Simulation summary

| Compound | Symmetry | Theory | Remark | Result |
|---|---|---|---|---|
| MgPtZn₁₁ | C2/m, no. 12 | DFT (r2SCAN) | - | mean Bader basin volume (Mg) 7.0 Å³; mean Bader basin volume (Pt) 22.4 Å³; mean Bader basin volume (Zn) 15.1 Å³ |
| C2H3KS3 | P21/c | r²SCAN+rVV10 | - | electron mass (along b) 2.0 m_e; electron mass (along c) 2.8 m_e; electron mass (normal to the bc plane) 40 m_e |
| Co7Ge3 | C2/m | DFT (r2SCAN) | - | states at the Fermi level 0.51 per eV per atom |
| Sc2InTe4 | Cmcm | r²SCAN+rVV10 | - | reflectance (450 nm) 45 %; reflectance (550 nm) 44 %; reflectance (633 nm) 41 %; reflectance (650 nm) 41 % |
| Rb₂Li₂PuTe₄ | C2/m, no. 12 | r²SCAN+rVV10 | - | electron density of states mass 6.2 m_e; effective density of conduction states at 300 K 3.9e+20 per cm³; distance to the next conduction band of its spin 0.05 eV; hole mass 2.3 m_e; hole density of states mass 4.0 m_e; effective density of valence states at 300 K 2e+20 per cm³ |
| Ta₂Mn₃Sn | P6₃/mmc, no. 194 | DFT (r2SCAN) | metallic, and in good metals electrons carry most of the heat | bulk over shear modulus 1.43; longitudinal sound speed 4.79 km/s; transverse sound speed 2.88 km/s; mean sound speed 3.19 km/s; Debye temperature 378 K; minimum lattice thermal conductivity 0.93 W/(m K) |
| Mg₃Mn₃(AsO₄)₄ | P2₁/c, no. 14 | r²SCAN+U | - | volume 13 Å³/atom |
| Mo4Ru | C2/m | DFT (r2SCAN) | - | energy of formation 0.1 eV/atom |